Computed values

formula	symmetry	method	DMFT resistivity at 600 K [uOhm cm]	DMFT Seebeck coefficient at 600 K [μV/K]
Fe6Ga2C	P4/mmm	r2SCAN+DMFT at 600 K with a fixed double counting, paramagnetic, with an assumed rate for phonons	125	3.9